DFT results

HSE gives BiNpBr6 [C2/m, #12] a calculated band gap of 2.65 eV. HSE gives Co2Te3 [R-3c, #167] a calculated band gap of 0.00 eV. HSE predicts that Li2CdNpF8 [I-4] has a calculated band gap of 3.94 eV. HSE gives Fr3RbHg2F9 [P-3m1, #164] a calculated band gap of 0.00 eV. r²SCAN predicts that CuAu6Zn2 [P42/mnm, #136] has a calculated band gap of 0.00 eV. HSE gives Sr2BN2H [Pnma] a calculated band gap of 4.08 eV. HSE gives SrNi2Te3O8Cl2 [P21/c, #14] a calculated band gap of 4.28 eV. HSE gives K2MgGeSe4 [I-42m, #121] a calculated band gap of 2.91 eV.